Computed values

We ran DFT (PBEsol) on a slab cut parallel to the (010) plane of PtNi2 intermetallic (around 11 angstroms thick, outermost nickel swapped out for cobalt) and found that its magnetic moment is 0.82 μ_B/atom. When Mo substituting for Cr in TaCr2 (Fd-3m) (1 in 16) is calculated with DFT-LDA, the mean density of states in a window of roughly ±0.4 eV centred on EF is 1.089 states/eV per atom. We ran DFT-LDA on a neutral Cr-on-Cu antisite defect (Cr_Cu) (next to 12 Cu) in CrCu7 intermetallic (Fm-3m, #225) (supercell of 32 atoms, under copper-rich conditions) (remark: doubtful: it includes the strain energy of another functional's geometry) and found that its defect formation energy is -0.34 eV. We ran HSE06 hybrid DFT on a neutral Si-on-Ni antisite defect (Si_Ni) (next to 12 Ni, 1 Si and 1 Y) in yttrium nickel silicide (YNi11Si) (C2/m, #12) (26-atom supercell) and found that its mean density of states in a window of roughly ±0.4 eV centred on EF is 0.284 states/eV per atom, its spin polarisation near the Fermi level is -4.84 %, its total magnetization of the cell is 13.41 μ_B and its highest spin magnetic moment among all atomic sites is 0.996 μ_B. We ran PET-OMat-S (machine-learned potential) on Sc2FeRu3C2P2 (Cm) and found that its highest Γ-point phonon frequency of the simulation cell is 949.7 1/cm and its enthalpy of mixing ΔH_mix from the Cmcm end members ScFe2CP and ScRu2CP is 16.94 meV/atom. When a neutral Cu vacancy in BaCuN (P42/mmc) (24-atom cell, from the pure elements) is calculated with DFT (PBEsol), the defect formation energy is 1.06 eV. When a (11-20)-oriented surface of cesium potassium mercury antimonide (Cs2K2HgSb2) (R-3m, #166) (15.2 Å slab) is calculated with r2SCAN meta-GGA, the ionization energy is 2.87 eV. We ran PET-MAD-S 1.6 (machine-learned potential) on BaAg4Zn4 intermetallic (I4/m, #87) and found that its elastic constant C11 is 67.82 GPa, its elastic constant C12 is 68.43 GPa, its elastic constant C13 is 40.85 GPa, its elastic constant C33 is 112.8 GPa and its elastic constant C44 is 11.38 GPa.